| Formula | System | Theory | Remark | O–O bond length [Å] | Harmonic wavenumber of the highest localised defect vibration (host immobilised) [cm-1] | Bader charge averaged over those O atoms [e] |
|---|---|---|---|---|---|---|
| molecule of O₂ occupying an interstice in an amorphous oxide of Ga and Zn in the atomic ratio 5:1 | charge -1, as a superoxide ion, with O bonded to Ga at 2.12 Å, Ga at 2.26 Å, and O bonded to Ga at 2.18 Å | r2SCAN | a learned potential made the glass | 1.319 | 1177 | -0.38 |